Simulation summary

Within r²SCAN, Ti5Si2C3 (No. 166) is found to have a volume of 12 Å³ per atom.

Within r²SCAN, Al3CoFe (No. 107) is found to have a volume of 12 Å³ per atom.

Within r2SCAN+rVV10, AuAgF5 (No. 5) is found to have a volume of 14 Å³ per atom.

Within r²SCAN, TiRhYO5 (No. 36) is found to have a volume of 11 Å³ per atom.

VTiTbN4 (No. 36) was studied in r²SCAN, where its volume equals 11 Å³ per atom.

Cu3WSe5 (P-3) was studied in r2SCAN+rVV10, where its volume equals 20 Å³ per atom.

Within r²SCAN, NbYF6 (No. 225) is found to have a volume of 19 Å³ per atom.

Au2Bi2YEuCeCaO12 (No. 1) was studied in r²SCAN, where its volume equals 14 Å³ per atom.